non-crystalline Al$_{2}$O$_{3}$ with 7.2 surface OH groups per square nanometer, reaction O-H* + RuCpEt(CO)2 → O-Ru(C5H5)(CO)2* + C2H6 (RuCpEt(CO)2 = dicarbonyl(cyclopentadienyl)(ethyl)ruthenium), 10 Pa gas pressure, 1.11 nm² cell; transition-state theory on r2SCAN+rVV10 (remark: this method missed its lab check on sticking probabilities; includes a surface proton's move; one patch of a glass that a learned potential made; the saddle may be that of another motion; the slab has a lower form; with estimated vibrations); log10(r$_{net}$ / s⁻¹) per site at 150 °C, competing reactions neglected: -11.5; log10(r$_{net}$ / s⁻¹) per site at 250 °C, competing reactions neglected: -9.7; log10(r$_{net}$ / s⁻¹) per site at 350 °C, competing reactions neglected: -8.4; log10(r$_{net}$ / s⁻¹) per site at 450 °C, competing reactions neglected: -7.5
methylated amorphous SiO2 (a model of SiOCH), with 2.8 Si-CH3 and 1.4 OH per nm², carrying the product of O-H* + Ru(dmbd)(CO)3 → O-Ru(CO)3(dmbd·H)*, reaction Ru(CO)3(dmbd·H)* + H2 → Ru(CO)2(dmbd·H)(H2)* + CO, 1.45 nm² cell, gas at 10 Pa; transition-state theory on rev-vdW-DF2//r2SCAN+rVV10 (remark: not checked against measurements; one patch of a glass that a learned potential made; the ligand could probably leave far faster unaided; the saddle may be that of another motion; the slab may have a lower form; with estimated vibrations); log10(r$_{net}$ / s⁻¹) per site at 150 °C, competing reactions neglected: -13.3; log10(r$_{net}$ / s⁻¹) per site at 250 °C, competing reactions neglected: -10.0; log10(r$_{net}$ / s⁻¹) per site at 350 °C, competing reactions neglected: -7.8; log10(r$_{net}$ / s⁻¹) per site at 450 °C, competing reactions neglected: -6.2
amorphous Si$_{3}$N$_{4}$ surface with 4.3 NH$_{2}$ nm⁻² and 4.3 NH nm⁻², reaction [C6H5S]* + HfCl4 → Cl* + [C6H5S]HfCl3 at a full inhibitor layer of benzenethiol (bound by PhSH + NH2* → C6H5S* + NH3; 3.4 per nm²), less one molecule per cell,, 10 Pa gas pressure, 1.16 nm² cell; transition-state theory on r2SCAN+rVV10 (remark: not checked against measurements; an unconfirmed saddle; its edge-sharing tetrahedra may be unusually reactive; one patch of a glass that a learned potential made; the slab has a lower form; with estimated vibrations); log10(r$_{net}$ / s⁻¹) per site at 150 °C, competing reactions neglected: -9.8; log10(r$_{net}$ / s⁻¹) per site at 250 °C, competing reactions neglected: -7.0; log10(r$_{net}$ / s⁻¹) per site at 350 °C, competing reactions neglected: -6.2
bare (100) face of TiN, reaction [C5H9O2]* + Ru(tmm)(CO)3 → [C5H9O2]Ru(tmm)(CO)2* + CO (Ru(tmm)(CO)3 = tricarbonyl(trimethylenemethane)ruthenium) at a full inhibitor layer of pivalic acid (bound by tBuCOOH → C5H9O2* + ½ H2; 3.9 per nm²), 10 Pa gas pressure, 1.78 nm² cell; transition-state theory on r2SCAN+rVV10 (remark: not checked against measurements; from a constrained structure, not a true saddle; its electronic state is in doubt; the final products' energy is unknown; the reference layer relaxed to a lower form; with estimated vibrations); log10(r$_{net}$ / s⁻¹) per site at 150 °C, competing reactions neglected: -106.7; log10(r$_{net}$ / s⁻¹) per site at 250 °C, competing reactions neglected: -86.8; log10(r$_{net}$ / s⁻¹) per site at 350 °C, competing reactions neglected: -73.2
bare tungsten(110), reaction HfCp(NMe2)3 → C11H22HfN3* + H* (by C-H scission; HfCp(NMe2)3 = (cyclopentadienyl)tris(dimethylamido)hafnium) at a full inhibitor layer of thiophene (bound by thiophene → C4H4S*; 2.7 per nm²), less one molecule per cell,, 10 Pa gas pressure, 1.48 nm² cell; transition-state theory on rev-vdW-DF2//r2SCAN+rVV10 (remark: not checked against measurements; assumes that the H is carried off; from a constrained structure, not a true saddle; its electronic state is in doubt; the true top may be higher; with estimated vibrations); log10(r$_{net}$ / s⁻¹) per site at 150 °C, competing reactions neglected: 3.2; log10(r$_{net}$ / s⁻¹) per site at 250 °C, competing reactions neglected: 1.3; log10(r$_{net}$ / s⁻¹) per site at 350 °C, competing reactions neglected: 0.0
bare ruthenium(0001), reaction [C5H6O2]H* + Ru(dmpd)2 → [C5H6O2]Ru(dmpd)* + Hdmpd (Ru(dmpd)2 = bis(2,4-dimethylpentadienyl)ruthenium) at a full inhibitor layer of acetylacetone (enol) (bound by Hacac → C5H7O2* + ½ H2; 2.5 per nm²), 10 Pa gas pressure, 1.57 nm² cell; transition-state theory on rev-vdW-DF2//r2SCAN+rVV10 (remark: not checked against measurements; with estimated vibrations); log10(r$_{net}$ / s⁻¹) per site at 150 °C, competing reactions neglected: -16.7; log10(r$_{net}$ / s⁻¹) per site at 250 °C, competing reactions neglected: -14.1; log10(r$_{net}$ / s⁻¹) per site at 350 °C, competing reactions neglected: -12.2
bare Mo(110), reaction MoO2Cl2 → MoO2Cl* + Cl* at a full inhibitor layer of 1,2,4-triazole (bound by triazole → C2H3N3*; 2.6 per nm²), 1.54 nm² cell, gas at 10 Pa; transition-state theory on rev-vdW-DF2//r2SCAN+rVV10 (remark: not checked against measurements; the product can fall back, so it assumes a further step that takes 1 s; with estimated vibrations); log10(r$_{net}$ / s⁻¹) per site at 250 °C, competing reactions neglected: 0.2; log10(r$_{net}$ / s⁻¹) per site at 400 °C, competing reactions neglected: 1.4; log10(r$_{net}$ / s⁻¹) per site at 550 °C, competing reactions neglected: 1.0
bare copper(111), reaction Ru(tmm)(CO)3 → Ru(tmm)(CO)2* + CO* (Ru(tmm)(CO)3 = tricarbonyl(trimethylenemethane)ruthenium) at a full inhibitor layer of butylamine (bound by BuNH2 → C4H10N* + ½ H2; 6.1 per nm²), less one molecule per cell,, 10 Pa gas pressure, 1.48 nm² cell; transition-state theory on optB88-vdW//r2SCAN+rVV10 (remark: not checked against measurements; an unconfirmed saddle; the product can fall back, so it assumes a further step that takes 1 s; with estimated vibrations); log10(r$_{net}$ / s⁻¹) per site at 150 °C, competing reactions neglected: -42.2; log10(r$_{net}$ / s⁻¹) per site at 250 °C, competing reactions neglected: -36.7; log10(r$_{net}$ / s⁻¹) per site at 350 °C, competing reactions neglected: -32.9
non-crystalline HfO$_{2}$ with 6.7 surface OH groups per square nanometer, reaction Hf(NEtMe)4 → HfC12H32N4(H)* (in which the surface's O-H bond parts, with what it took from the surface in brackets; Hf(NEtMe)4 = tetrakis(ethylmethylamido)hafnium) at a full inhibitor layer of acetylacetone (enol) (bound by Hacac + OH* → C5H7O2* + H2O; 3.3 per nm²), less one molecule per cell,, 10 Pa gas pressure, 1.19 nm² cell; transition-state theory on optB88-vdW//r2SCAN+rVV10 (remark: not checked against measurements; a product has no bond to the surface, and might desorb; crowded by its periodic images; one patch of a glass that a learned potential made; the product can fall back, so it assumes a further step that takes 1 s; with estimated vibrations); log10(r$_{net}$ / s⁻¹) per site at 150 °C, competing reactions neglected: -18.1; log10(r$_{net}$ / s⁻¹) per site at 250 °C, competing reactions neglected: -18.5; log10(r$_{net}$ / s⁻¹) per site at 350 °C, competing reactions neglected: -18.8